Computed values

| Crystal | Space group | Functional | Result |
|---|---|---|---|
| Y2Cr2C3 | C2/m | r²SCAN | nearest-neighbour Cr–C distance 1.88 Å; nearest-neighbour Y–C distance 2.47 Å |
| cotunnite HfO2 | - | r²SCAN | nearest-neighbour Hf–O distance 2.13 Å |
| ZnSnSbAs | R3m | r²SCAN+rVV10 | nearest-neighbour Zn–As distance 2.49 Å; nearest-neighbour Sn–As distance 2.58 Å; nearest-neighbour Zn–Sb distance 2.79 Å |
| Li4Y3BiSe8 | R-3m | r²SCAN | nearest-neighbour Li–Se distance 2.82 Å; nearest-neighbour Y–Se distance 2.87 Å; nearest-neighbour Bi–Se distance 2.91 Å |
| LiSrB3S6 | Cc | r²SCAN | nearest-neighbour B–S distance 1.77 Å; nearest-neighbour Li–S distance 2.49 Å; nearest-neighbour Sr–S distance 3.03 Å |
| T′-phase Pr2CuO4 | - | r²SCAN | nearest-neighbour Cu–O distance 1.99 Å; nearest-neighbour Pr–O distance 2.35 Å |
| Y2Cu2O2SeS | P4mm | r²SCAN | nearest-neighbour Y–O distance 2.23 Å; nearest-neighbour Cu–S distance 2.36 Å; nearest-neighbour Cu–Se distance 2.54 Å |
| SrCa2S3 | P-3m1 | r²SCAN | nearest-neighbour Ca–S distance 2.87 Å; nearest-neighbour Sr–S distance 2.98 Å |
| SrPt4P6 | C2/c | r²SCAN | shortest P–P bond length 2.20 Å; nearest-neighbour Pt–P distance 2.36 Å; nearest-neighbour Sr–Pt distance 2.83 Å |
| Au3TaTe4 | P-43m | r²SCAN+rVV10 | nearest-neighbour Au–Te distance 2.70 Å; nearest-neighbour Ta–Te distance 2.72 Å |
| KAs4O6Br | P6/mmm | r²SCAN+rVV10 | nearest-neighbour As–O distance 1.80 Å; nearest-neighbour K–O distance 3.07 Å; nearest-neighbour As–Br distance 3.55 Å |
| RbEuO2 | R-3m | r²SCAN | nearest-neighbour Eu–O distance 2.37 Å; nearest-neighbour Rb–O distance 2.94 Å |
| Rb2PtAs2 | Cmcm | r²SCAN+rVV10 | shortest As–As bond length 2.42 Å; nearest-neighbour Pt–As distance 2.51 Å; nearest-neighbour Rb–Pt distance 3.37 Å; nearest-neighbour Rb–As distance 3.46 Å |
| SrPd2P2 | I4/mmm | r²SCAN | shortest P–P bond length 2.22 Å; nearest-neighbour Pd–P distance 2.51 Å; nearest-neighbour Sr–P distance 3.20 Å |
| WSiO5 | C2/c | r²SCAN | nearest-neighbour Si–O distance 1.61 Å; nearest-neighbour W–O distance 1.90 Å |
| Li8NbO6 | P-1 | r²SCAN | nearest-neighbour Li–O distance 1.86 Å; nearest-neighbour Nb–O distance 2.01 Å |
| antiferrodistortive SrTiO3 | - | r²SCAN | nearest-neighbour Ti–O distance 1.96 Å; nearest-neighbour Sr–O distance 2.67 Å |
| Sr2Ag2ZrS5 | C2/m | r²SCAN | nearest-neighbour Ag–S distance 2.51 Å; nearest-neighbour Zr–S distance 2.54 Å; nearest-neighbour Sr–S distance 3.00 Å |
| Cs2Li3I5 | C2/m | r²SCAN+rVV10 | nearest-neighbour Li–I distance 2.72 Å; nearest-neighbour Cs–I distance 3.78 Å |
| SrCr2As2 | I4/mmm | r²SCAN | nearest-neighbour Cr–As distance 2.52 Å; nearest-neighbour Sr–As distance 3.33 Å |
| bertrandite Be4Si2O7(OH)2 | - | r²SCAN | nearest-neighbour H–O distance 0.97 Å; nearest-neighbour Si–O distance 1.61 Å; nearest-neighbour Be–O distance 1.62 Å |
| AlSiSe3 | P-31m | r²SCAN+rVV10 | shortest Si–Si bond length 2.23 Å; nearest-neighbour Si–Se distance 2.28 Å; nearest-neighbour Al–Se distance 2.61 Å |
| BiInS3 | Ama2 | r²SCAN+rVV10 | nearest-neighbour In–S distance 2.55 Å; nearest-neighbour Bi–S distance 2.67 Å |
| TlHg5Cl11 | C2/m | r²SCAN+rVV10 | nearest-neighbour Hg–Cl distance 2.32 Å; nearest-neighbour Tl–Cl distance 3.21 Å |